Simulation summary

Task: estimate the HSE result for Cs₃BiF₆ (space group No. 225).
Answer: theoretical band gap 5.8 eV

Q: What does r²SCAN give for NaAgCdS₂ (space group No. 156)?
A: The theoretical band gap is 0.3 eV.

Task: estimate the HSE result for beta-HfNBr.
Answer: theoretical band gap 2.8 eV

As measured, LiGaO2 (orthorhombic, Pna21) has a band gap of 5.6 eV.
Task: estimate the HSE result for α-LiGaO₂ (space group No. 166).
Answer: theoretical band gap 6.0 eV

Q: What does r²SCAN give for La2CCl (space group R-3m)?
A: The theoretical band gap is 0.0 eV.

Task: estimate the BEEF-vdW result for YAgZnP₂ (space group No. 156).
Answer: theoretical band gap 0.7 eV

Q: What does HSE give for K₄BeSb₂ (space group No. 166)?
A: The theoretical band gap is 1.7 eV.

Experimentally, Pd2HfAl (Fm-3m) has a band gap of 0 eV (L2_1, a metal, no gap).
Q: What does r²SCAN give for Heusler Pd₂HfAl (space group No. 225)?
A: The theoretical band gap is 0.0 eV.